Formula & Space group & System & observed & Theory & Result \\
\hline
AgCuSF6 & Cmcm & - & - & r²SCAN+rVV10 & volume 14.2 A^3/atom \\
BeAlBO4 & Pnma & - & - & r2SCAN meta-GGA & crystal density 3.57 g/cc; energy above the convex hull of competing phases 269 meV per atom; E_coh 6.24 eV/atom \\
MnGeTeO6 & P6_322 & - & - & r²SCAN+U+rVV10 & volume 11.5 A^3/atom \\
YSiB2O5N & P-1 & - & - & r2SCAN meta-GGA & magnetization M 0.00 μB/atom \\
SnS2 & I-42d & no spin & SnS2 (P-3m1): density = 4.5 g/cm³ (288 to 298 K), cohesive energy = 3.49 eV per atom (heats of formation) & r²SCAN+rVV10 & crystal density 3.75 g/cc; E_coh 3.62 eV/atom \\
K6Hg3PbSn2 & Cmcm & (001) surface & - & r²SCAN+rVV10 & surface formation energy 0.16 J m⁻² \\
ThMg2CrC2N2 & P6_3/mmc & - & - & DFT (PBEsol) & magnetization M 0.00 μB/atom \\
Mn3CdN & Pm-3m & - & - & r2SCAN meta-GGA & E_form -0.30 eV/atom \\
Al2MoO6 (aluminum molybdenum oxide) & P-31m & no spin & - & r2SCAN meta-GGA & volume 9.3 A^3/atom \\
chloryl fluoride (ClO2F) & P2_12_12_1 & - & - & HSE06 hybrid DFT & theoretical bandgap 5.37 eV \\
SmAgUO5 & P21/c & - & - & r2SCAN meta-GGA & E_form -2.87 eV/atom \\
Pd7Pt6Cu19 intermetallic & Fm-3m & - & - & r2SCAN meta-GGA & volume 13.0 A^3/atom \\
ZnBe2S3 & P21 & - & - & r²SCAN+rVV10 & volume 15.9 A^3/atom \\
BaFe6O10 (barium iron oxide) & F23 & - & - & r²SCAN+U & theoretical direct band gap 2.83 eV \\
Ca4SnBi4 intermetallic & P-43n & - & - & r2SCAN meta-GGA & magnetization M 0.00 μB/atom \\
MgB4 & Pnma & - & - & HSE06 hybrid DFT & theoretical direct band gap 1.10 eV \\
NaBa3Sr6Gd3PtTe12 & P1 & - & - & HSE06 hybrid DFT & theoretical bandgap 0.55 eV \\
Hg2ZnO3 (mercury zinc oxide) & P2_1/c & - & - & r²SCAN+rVV10 & crystal density 10.19 g/cc; energy above the convex hull of competing phases 82 meV per atom; E_coh 2.72 eV/atom \\
lead nickelate (PbNiO3) & R-3 & - & - & r²SCAN+U & maximum local magnetic moment 1.70 μ_B; spontaneous magnetization 0.00 T; energy gain of the FM state over the most stable alternative spin configuration -4 meV per magnetic atom \\
K5HfO3N & P4/nmm & - & - & r2SCAN meta-GGA & magnetization M 0.00 μB/atom \\
Gd2SnO4 (gadolinium tin oxide) & C2/c & - & - & r²SCAN+rVV10 & E_form -3.12 eV/atom \\
TcRu3 intermetallic & Pmma & - & - & r2SCAN meta-GGA & shear modulus μ 202 GPa; elastic modulus (E) 506 GPa \\
hexagonal Mn5Si3 & - & - & - & r2SCAN meta-GGA & magnetization M 1.75 μB/atom \\
MnCoAs (manganese cobalt arsenide) & P-62m & - & - & r2SCAN meta-GGA & E_form -0.28 eV/atom \\